When NiPd3Al4 (P4/mmm) is calculated with DFT (r2SCAN), the N(E$_F$) is 0.32 per eV per atom.
When La$_2$MgAu$_4$Al$_3$ (P$\bar{4}$m2) is calculated with DFT (r2SCAN), the N(E$_F$) is 0.65 per eV per atom.
We ran DFT (r2SCAN) on CePtIn$_4$ (Cmcm) and found that its N(E$_F$) is 0.36 per eV per atom.
When Ti$_6$CrSn$_2$ (P$\bar{6}$2m) is calculated with DFT (r2SCAN), the N(E$_F$) is 0.42 per eV per atom.
We ran DFT (r2SCAN) on LaAuZn$_3$ (I4mm) and found that its N(E$_F$) is 0.71 per eV per atom.
When Ti$_6$CuAl$_5$ (Cmmm) is calculated with DFT (r2SCAN), the N(E$_F$) is 0.38 per eV per atom.
When LaPd7Cu5 (Imm2) is calculated with DFT (r2SCAN), the N(E$_F$) is 0.28 per eV per atom.
When Sc$_5$Ru$_3$ (P4/mmm) is calculated with DFT (r2SCAN), the N(E$_F$) is 0.47 per eV per atom.
When Ba$_3$YPd$_2$O$_9$ (P$\bar{3}$m1) is calculated with DFT (r2SCAN), the N(E$_F$) is 0.55 per eV per atom.
We ran DFT (r2SCAN) on Ni$_4$PtCu$_4$ (I4/mmm) and found that its N(E$_F$) is 0.78 per eV per atom.
We ran DFT (r2SCAN) on Ce$_2$PdIn$_8$ (P4/mmm) and found that its N(E$_F$) is 0.49 per eV per atom.
When ScFe4Ge6 (Fmm2) is calculated with DFT (r2SCAN), the N(E$_F$) is 0.11 per eV per atom.